DFT (LDA) predicts that TaHf<sub>3</sub>CN<sub>3</sub> (Pm-3m) has an electronic density of states near the Fermi level (within about 0.2 eV) of 0.290 states/eV per atom.